Computed values

the gas-phase dissociative ionization e⁻ + WEtCl5 → WCl5 + C2H5⁺ + 2 e⁻ by PBE0-D3(BJ)//ωB97X-D3(BJ) (remark: not checked against measurements) => thermochemical threshold energy at 0 K 9.07 eV
gas-phase dissociative ionization e⁻ + SH(OEt) → S(OEt) + H⁺ + 2 e⁻ by ωB97M-V//ωB97X-D3(BJ) (remark: not checked against measurements) => thermochemical threshold energy at 0 K 16.70 eV
gas-phase DEA reaction CH₂FCH₂ + e⁻ → C₂H₃F + H⁻, parent molecule: 2-fluoroethyl radical by CCSD(T)//ωB97X-D3(BJ) (remark: not checked against measurements) => thermochemical threshold energy at 0 K 0.63 eV
neutral loss of CO on electron ionization of gaseous RuCl₂(CO)₃ (products: RuCl₂(CO)₂⁺ + CO + 2 e⁻) by PBE0-D3(BJ)//ωB97X-D3(BJ) (remark: not checked against measurements; a ground state's spin is unsure) => thermochemical threshold energy at 0 K 10.75 eV
gas-phase ion-pair dissociation e⁻ + WO(NH₂) → W(NH₂)⁺ + O⁻ + e⁻ by CCSD(T)//ωB97X-D3(BJ) (remark: not checked against measurements) => thermochemical threshold energy at 0 K 12.87 eV
gas-phase ion-pair formation e⁻ + InMe2(hfac) → InMe2⁺ + hfac⁻ + e⁻, hfac: hexafluoroacetylacetonato by r²SCAN-D4//ωB97X-D3(BJ) (remark: not checked against measurements) => thermochemical threshold energy at 0 K 6.25 eV
gas-phase dissociative ionization e⁻ + C5F10O → i-C3F7 + CF3CO⁺ + 2 e⁻, parent molecule: perfluoro(3-methyl-2-butanone) by r²SCAN-D4//ωB97X-D3(BJ) => thermochemical threshold energy at 0 K 11.76 eV
gas-phase ion-pair dissociation e⁻ + InHCl → InH⁺ + Cl⁻ + e⁻ by PBE0-D3(BJ)//ωB97X-D3(BJ) (remark: not checked against measurements) => thermochemical threshold energy at 0 K 7.18 eV